Simulation summary

PBEsol, for the best-conducting or the mean polarisation gives the yttrium thorium sulfide YThS2 [R-3m] (wavelength: 633, thickness: 10) an energy ħω_pl of the lowest plasma resonance (highest-conductivity or mean polarisation) of 15.72 eV.
r2SCAN, for the best-conducting or the mean polarisation predicts that the yttrium zirconium sulfide YZr3S6 [C2/m] has an energy ħω_pl of the lowest plasma resonance (highest-conductivity or mean polarisation) of 1.80 eV.
r2SCAN, for the best-conducting or the mean polarisation gives the Ru-Ir-Be compound RuIrBe2 [Fm-3m] (remark: above a zero of ε1 at 3.03 eV that is too damped to count) an energy ħω_pl of the lowest plasma resonance (highest-conductivity or mean polarisation) of 7.19 eV.
r2SCAN, for the best-conducting or the mean polarisation predicts that the Li-In compound Li2In3 [P4/m] has an energy ħω_pl of the lowest plasma resonance (highest-conductivity or mean polarisation) of 11.47 eV.
r2SCAN+rVV10, for the best-conducting or the mean polarisation gives the Na-Ba-Hg compound Na5BaHg2 [P4/mmm] an energy ħω_pl of the lowest plasma resonance (highest-conductivity or mean polarisation) of 6.62 eV.
r2SCAN, for the best-conducting or the mean polarisation predicts that Bi2O2(BO3) [Cmc2_1] (remark: above a zero of ε1 at 1.16 eV that is too damped to count) has an energy ħω_pl of the lowest plasma resonance (highest-conductivity or mean polarisation) of 10.89 eV.
r2SCAN+rVV10, for the best-conducting or the mean polarisation predicts that BaTl4As2 [Cmmm] (remark: above a zero of ε1 at 1.13 eV that is too damped to count) has an energy ħω_pl of the lowest plasma resonance (highest-conductivity or mean polarisation) of 10.82 eV.
r2SCAN, for the best-conducting or the mean polarisation predicts that Li2Zr5S8 [C2/m] has an energy ħω_pl of the lowest plasma resonance (highest-conductivity or mean polarisation) of 2.30 eV.
r2SCAN+rVV10, for the best-conducting or the mean polarisation predicts that the thallium lead zirconium sulfide Tl2PbZr2S4 [P-3m1] (remark: above a zero of ε1 at 2.18 eV that is too damped to count) has an energy ħω_pl of the lowest plasma resonance (highest-conductivity or mean polarisation) of 17.24 eV.
r2SCAN, for the best-conducting or the mean polarisation gives the Y-In compound Y2In [P6_3/mmc] (wavelength: 633, thickness: 10) an energy ħω_pl of the lowest plasma resonance (highest-conductivity or mean polarisation) of 12.77 eV.
r2SCAN, for the best-conducting or the mean polarisation predicts that the yttrium platinum phosphide YPtP [P-6m2] has an energy ħω_pl of the lowest plasma resonance (highest-conductivity or mean polarisation) of 17.49 eV.
r2SCAN, for the best-conducting or the mean polarisation predicts that the K-Ba-Pt compound K2Ba2Pt [R-3m] (wavelength: 633, thickness: 10) has an energy ħω_pl of the lowest plasma resonance (highest-conductivity or mean polarisation) of 2.79 eV.
r2SCAN, for the best-conducting or the mean polarisation predicts that the Li-Ir-Ga compound LiIrGa [P6_3/mmc] (remark: above a zero of ε1 at 3.84 eV that is too damped to count) has an energy ħω_pl of the lowest plasma resonance (highest-conductivity or mean polarisation) of 15.51 eV.
r2SCAN, for the best-conducting or the mean polarisation gives the potassium calcium beryllium arsenide KCaBe4As4 [Cmmm] an energy ħω_pl of the lowest plasma resonance (highest-conductivity or mean polarisation) of 1.75 eV.
PBEsol, for the best-conducting or the mean polarisation gives Sr2TaTcO6 [Fm-3m] (wavelength: 633, thickness: 10) an energy ħω_pl of the lowest plasma resonance (highest-conductivity or mean polarisation) of 1.24 eV.
r2SCAN, for the best-conducting or the mean polarisation gives michenerite (BiPdTe) an energy ħω_pl of the lowest plasma resonance (highest-conductivity or mean polarisation) of 17.08 eV.
r2SCAN+rVV10, for the best-conducting or the mean polarisation gives NaAuZn [Pnma] an energy ħω_pl of the lowest plasma resonance (highest-conductivity or mean polarisation) of 8.75 eV.
r2SCAN, for the best-conducting or the mean polarisation gives Zr2CBr2 MXene an energy ħω_pl of the lowest plasma resonance (highest-conductivity or mean polarisation) of 2.07 eV.
PBEsol, for the best-conducting or the mean polarisation gives the lutetium yttrium sulfide Lu2YS4 [Cmmm] (wavelength: 633, thickness: 10) an energy ħω_pl of the lowest plasma resonance (highest-conductivity or mean polarisation) of 1.54 eV.
r2SCAN, for the best-conducting or the mean polarisation predicts that the sodium strontium phosphide Na20Sr6P3 [P-3] (wavelength: 633, thickness: 10) has an energy ħω_pl of the lowest plasma resonance (highest-conductivity or mean polarisation) of 4.43 eV.
r2SCAN, for the best-conducting or the mean polarisation gives the scandium zirconium sulfide Sc2Zr3S7 [P-1] (remark: above a zero of ε1 at 2.03 eV that is too damped to count) an energy ħω_pl of the lowest plasma resonance (highest-conductivity or mean polarisation) of 20.04 eV.
r2SCAN, for the best-conducting or the mean polarisation predicts that the Ba-Ir-Sn compound BaIrSn3 [I4mm] (remark: above a zero of ε1 at 0.94 eV that is too damped to count) has an energy ħω_pl of the lowest plasma resonance (highest-conductivity or mean polarisation) of 12.57 eV.
r2SCAN, for the best-conducting or the mean polarisation gives the niobium indium carbide Nb2In7C [P-3m1] an energy ħω_pl of the lowest plasma resonance (highest-conductivity or mean polarisation) of 13.08 eV.
r2SCAN, for the best-conducting or the mean polarisation gives Ca3Zn2 [P4/mbm] an energy ħω_pl of the lowest plasma resonance (highest-conductivity or mean polarisation) of 10.42 eV.